Simulation summary

rev-vdW-DF2 gives Mo(CH$_{2}$CHCHCH$_{2}$)$_{2}$(a) → Mo(CH$_{2}$CHCHCH$_{2}$)(a) + CH$_{2}$CHCHCH$_{2}$(a) on the molybdenum (110) surface (remark: the barrier may be too low, as DFT didn't follow the whole path; the barrier may be far too high, as the path may not begin at the reactant's lowest pose) a Mo-C bond length in the transition state (breaking bond) of 3.00 angstrom, a TS imaginary mode frequency with a frozen slab (absolute value) of 39 cm-1, a net adsorbate charge at the transition state from Bader analysis of -1.87 e and a ZPVE correction to the forward barrier height of 0.00 eV.